Crystal & System & Method & Remark & Calculated HOMO–LUMO gap of the doped supercell over the sampled k-points [eV] \\
\hline
SiGe (F-43m) with 6.25% of the Ge atoms replaced by S (1.5×10²¹ cm⁻³) & ordered alloy, periodic array of neutral dopants, at the undoped r2SCAN lattice, no spin-orbit coupling & HSE06 on r2SCAN geometries & not checked against measurements; its carriers are neither clearly free nor bound & 0.070 \\